KBaBi in P63/mmc; r2SCAN+rVV10; density: 5.33 g/cm³; cohesive energy: 2.83 eV/atom